Simulation summary

* InGaZnO4 in the amorphous state, Ga atom (with a share of the trapped electrons; neighbours O at 1.93, 1.94 and 2.00 Å; nearest metal In at 2.63 Å; 1.86 Å from the defect) at an O vacancy (charge 0; the missing O was bonded to 1 In and 2 Ga; nearest metals Ga at 1.9 Å, In at 2.2 Å, Ga at 3.0 Å, In at 3.0 Å and Zn at 3.5 Å): HSE06 on r²SCAN geometries (remark: such values missed their lab check; a learned potential made the glass; includes a lasting rearrangement of the glass; the sign means little, as η is near 1) ⁷¹Ga C_Q 19.6 MHz, quadrupole asymmetry parameter η 0.89